Computed values

1. matlockite (PbFCl): DFT (LDA) lowest optical phonon at the zone centre (negative if imaginary) 57.24 cm⁻¹
2. tetragonal AgLi3H8N4 (I-4, #82): PET-OMAD-S (machine-learned potential) volume 8.4 Å³ per atom
3. orthorhombic ordered CuBr0.5I0.5 (Pmc2_1, #26), using the Cu2ClI cell parameters: HSEsol computed band gap 2.33 eV
4. 2H-CuGaO2: r²SCANh computed band gap 2.11 eV [experiment: CuGaO2 (phase not stated): optical gap = 3.6 eV (direct absorption edge, at F and L points)]